First-principles data

r²SCAN with the gap of HSE06, with independent particles predicts that ordered Hf<sub>0.5</sub>Ti<sub>0.5</sub>O<sub>2</sub> (space group #13) has a film's extinction coefficient k at 365 nm of 0.00 and a film's refractive index n at 365 nm of 2.38. r²SCAN, with independent particles gives BaAlSi (space group #129) a film's extinction coefficient k at 365 nm of 2.92 and a film's refractive index n at 365 nm of 2.66. r²SCAN, with independent particles predicts that Re2C (space group R3m) has a film's extinction coefficient k at 365 nm of 2.53 and a film's refractive index n at 365 nm of 3.30. r²SCAN with the gap of HSE06, with independent particles predicts that HfZrRu<sub>2</sub>Te<sub>2</sub> (space group #115) has a film's extinction coefficient k at 365 nm of 2.55 and a film's refractive index n at 365 nm of 4.56.